DFT results

| formula | symmetry | case | method | result |
|---|---|---|---|---|
| (0001)-oriented gallium arsenide surface | R-3m, #166 | 20.0 Å thin film | DFT (r2SCAN) | mean distance to the nearest neighbour 2.464 Å; distance between the film's outermost nuclei 17.60 Å; shortest distance between two atoms 2.459 Å |
| (010)-oriented TiVO4 surface | Cmmm, #65 | 9.8 Å thin film | DFT (PBEsol) | mean distance to the nearest neighbour 1.876 Å; distance between the film's outermost nuclei 8.877 Å; shortest distance between two atoms 1.784 Å |
| (11-20)-oriented MoCoNiSi3 surface | R3m, #160 | 7.5 Å thin film | DFT (PBEsol) | mean distance to the nearest neighbour 2.292 Å; distance between the film's outermost nuclei 5.785 Å; shortest distance between two atoms 2.240 Å |
| (11-20)-oriented ScIn2GaN4 surface | R-3m, #166 | 4.8 Å thin film | DFT (PBEsol) | mean distance to the nearest neighbour 2.134 Å; distance between the film's outermost nuclei 3.313 Å; shortest distance between two atoms 2.037 Å |
| Cu | Fm-3m | (111) surface, 12.6 Å film | DFT (PBE) | mean distance to the nearest neighbour 2.557 Å; distance between the film's outermost nuclei 10.43 Å; shortest distance between two atoms 2.555 Å |
| TaMoSe4 | Cm, #8 | two-dimensional crystal, 2 monolayers | r2SCAN+rVV10 | mean distance to the nearest neighbour 2.551 Å; height between the outermost atoms 9.757 Å; mean spacing of the layers 6.414 Å |
| SnPb2Ge3Se6 | - | two-dimensional crystal | DFT (PBEsol) | mean distance to the nearest neighbour 2.617 Å; height between the outermost atoms 2.764 Å; lattice constant a 5.946 Å; lattice constant b 9.249 Å; mean distance from Sn to its 5 nearest neighbours 2.897 Å; mean distance from Pb to its 5 nearest neighbours 2.943 Å |
| GeSi2N4 | P21/m | (010) surface, 5.9 Å film | DFT (PBEsol) | mean distance to the nearest neighbour 1.699 Å; distance between the film's outermost nuclei 4.978 Å; shortest distance between two atoms 1.620 Å |
| (100)-oriented YMnSi surface | P4/nmm, #129 | 7.8 Å thin film | DFT (PBEsol) | mean distance to the nearest neighbour 2.480 Å; distance between the film's outermost nuclei 5.881 Å; shortest distance between two atoms 2.302 Å |
| (0001)-oriented alpha-lithium antimonide surface | - | 16.7 Å thin film | DFT (PBE) | mean distance to the nearest neighbour 2.681 Å; distance between the film's outermost nuclei 14.88 Å; shortest distance between two atoms 2.593 Å |
| MgSn5O6 | Cm, #8 | two-dimensional crystal, 1L | PBE+D3(BJ) | mean distance to the nearest neighbour 2.135 Å; height between the outermost atoms 2.398 Å; lattice constant a 5.446 Å; lattice constant b 16.30 Å |
| (010)-oriented Ir5CoAl6 surface | Cmmm, #65 | 12.7 Å thin film | DFT (PBE) | mean distance to the nearest neighbour 2.528 Å; distance between the film's outermost nuclei 10.78 Å; shortest distance between two atoms 2.472 Å |
| titanium dioxide (anatase) | - | (100) surface, 3.8 Å thin film | DFT (PBE) | mean distance to the nearest neighbour 1.845 Å; distance between the film's outermost nuclei 2.194 Å; shortest distance between two atoms 1.787 Å |
| TiPdSi2 | P21/m | (010) surface, 5.3 Å film | DFT (PBEsol) | mean distance to the nearest neighbour 2.429 Å; distance between the film's outermost nuclei 3.979 Å; shortest distance between two atoms 2.370 Å |
| (010)-oriented Ge2SiN4 surface | P2_1/m, #11 | 7.6 Å thin film | DFT (PBE) | mean distance to the nearest neighbour 1.752 Å; distance between the film's outermost nuclei 6.705 Å; shortest distance between two atoms 1.627 Å |
| (100)-oriented α-tungsten diphosphide surface | - | 14.8 Å thin film | DFT (PBEsol) | mean distance to the nearest neighbour 2.399 Å; distance between the film's outermost nuclei 13.10 Å; shortest distance between two atoms 2.204 Å |